Computed values

Mo(CO)6 adsorbed on a full inhibitor layer of acetylacetone (enol) (bound by Hacac + OH* → C5H7O2* + H2O; 3.6 per nm²) on amorphous Al2O3 surface with an OH density of 7.2 nm⁻² (1.11 nm² cell) was studied in transition-state theory on r²SCAN+rVV10 (remark: not checked against measurements; one patch of a glass that a learned potential made; the slab has a lower form; with estimated vibrations), where its E_a(molecular desorption, 250 °C) in the Arrhenius rate law equals 0.37 eV, its log10 of the pre-exponential factor for molecular desorption in s⁻¹ at 250 °C equals 16.4, its log10 of the rate coefficient for molecular desorption in s⁻¹ at 150 °C equals 12.0 and its log10 of the rate coefficient for molecular desorption in s⁻¹ at 250 °C equals 12.8. HF on 2×1-reconstructed Si0.5Ge0.5(100) with both atoms of each dimer capped by one Cl (coverage 0.82 per nm², intact) was studied in HSE06-D3//r²SCAN+rVV10 (remark: not checked against measurements; one random arrangement of the alloy), where its adsorption energy, negative when adsorption is favourable equals -0.28 eV. Within r²SCAN+rVV10, TiF4 adsorbed on α-cristobalite SiO2(101) with 4.9 single silanols per nm² (coverage 0.61 per nm², intact) is found to have a net charge of the adsorbed species by Bader partitioning of -0.08 e and a vacuum energy level shift on adsorption of 0.46 eV. the transition state of the gas-phase abstraction Ir(acac)(CO)2 + CH3 → Ir(CH3C(O)CHC(CH2)O)(CO)2 + CH4 (doublet path; acac: acetylacetonate) was studied in ωB97X-D3(BJ), where its bond-breaking C···H distance equals 1.29 Å, its bond order (Mayer) of the C–H bond undergoing cleavage equals 0.56, its interatomic distance R(C-H) of the incipient bond equals 1.41 Å and its Mayer bond order between the bond-forming C and H atoms equals 0.49.